Within r²SCAN, orthorhombic Mn4CaSrGe4 (space group #65) is found to have an energy of formation of -0.5 eV per atom. orthorhombic AlCu4 (space group #65) was studied in PBEsol, where its energy of formation equals 0.1 eV per atom. rhombohedral PtSrBaGe (space group #160) was studied in SCAN, where its energy of formation equals -0.9 eV per atom. Within MS-PBEl, TaWMoP3 (space group R3) (remark: doubtful: it includes the strain energy of another functional's geometry) is found to have an energy of formation of -0.6 eV per atom. monoclinic tin sesquioxide (space group #12) was studied in r²SCAN+rVV10, where its energy of formation equals -1.6 eV per atom. Within SevenNet-l3i5 (machine-learned potential), tetragonal RuTa2 (space group #123) is found to have an energy of formation of -0.3 eV per atom. monoclinic Ga2InS2Se (space group #8) was studied in r²SCAN+D3(BJ), where its energy of formation equals -0.7 eV per atom. Rb2KTlCl4 (space group P2/m) was studied in PET-OMat-S (machine-learned potential), where its energy of formation equals -1.9 eV per atom. hexagonal MgHfB4 (space group #191) ((1+1) SL) was studied in HSE06 (remark: doubtful: it includes the strain energy of another functional's geometry), where its energy of formation equals -0.6 eV per atom. Within HSE06, tetragonal La2SbO2 (space group #139) is found to have an energy of formation of -2.8 eV per atom. monoclinic Cu2RbCs3P2 (space group #6) was studied in HSE06, where its energy of formation equals -0.3 eV per atom. Within PBEsol, tetragonal CoDySi3 (space group #107) is found to have an energy of formation of -0.8 eV per atom. Within rVV10, monoclinic Ga4SiGe3Te4 (space group #8) is found to have an energy of formation of -0.2 eV per atom. Within LDA, trigonal Sn3S2Se4 (space group #164) (remark: doubtful: it includes the strain energy of another functional's geometry) is found to have an energy of formation of -0.4 eV per atom. hexagonal WSi2 (space group P6222) was studied in r²SCAN+rVV10, where its energy of formation equals -0.3 eV per atom. Experiment gives WSi2 (MoSi2-type, C11b, I4/mmm) a formation enthalpy of -92 kJ/mol (298 K). In2AsSb (space group P-4m2) was studied in PBEsol, where its energy of formation equals -0.1 eV per atom.